Calculated properties

crystal, case, theory, remark, electric quadrupole coupling constant C_Q of the O-17 nucleus [MHz], quadrupole asymmetry parameter η
amorphous InGaZnO4 of low density (5.24 g/cm³), "O atom (neighbours Ga at 1.82 Å (which has 4 O), Zn at 2.09 Å (5 O), In at 2.15 Å (4 O); 3.84 Å from the defect) at interstitial H (charge -1; as H on metal; nearest metals In at 1.9 Å, In at 2.1 Å, Ga at 3.1 Å, Zn at 3.3 Å and Zn at 3.5 Å)", LAK on r2SCAN geometries, such values missed their lab check; a learned potential made the glass; usually not the lowest form at this charge, 3.69, 0.75